First-principles data

At the harmonic transition-state theory on optB88-vdW//rev-vdW-DF2 level, the reaction Si2* → 2 Si* on Si-terminated C54-TiSi2(111) (remark: the same calculation in rev-vdW-DF2 missed its lab check on barriers; the surface itself rearranges; the saddle has no imaginary mode on a rigid slab) shows a lg(k_rev/s⁻¹) at 300 °C, site-normalised, unit coverages of 11.3. At the harmonic transition-state theory on r2SCAN+rVV10//rev-vdW-DF2 level, the reaction Al(CH3)3Cl* + MoOCl2* → Al(CH3)2Cl* + MoO(CH3)Cl2* on Mo(110) (remark: the same calculation in rev-vdW-DF2 missed its lab check on barriers; a bond is so stretched that an adsorbate may be little more than its pieces; close to its periodic image, so may depend on the cell's size; a lower path, on which other bonds change too, may exist; only an estimate, as no saddle converged) shows a lg(k_rev/s⁻¹) at 300 °C, site-normalised, unit coverages of 4.3.